Computed values

At the GGA-PBEsol level, a (112̄0)-oriented surface of N₃NbTiZr (P3m1, no. 156) (thickness t = 9.3 Å) shows a surface energy of 2.63 J/m².
At the r²SCAN level, the (11-20) surface of TiCrC2 (R-3m) (5.9 Å film) shows a surface energy of 2.94 J/m².
At the GGA-PBEsol level, the (110) surface of IrPd (P4/mmm) (5.8 Å film) (remark: doubtful: it includes the strain energy of another functional's geometry) shows a surface energy of 2.51 J/m².
According to PET-OMat-S (machine-learned potential), a (001)-oriented surface of B20 cobalt monosilicide (P2₁3, no. 198) (thickness t = 13.3 Å) has a surface energy of 1.88 J/m².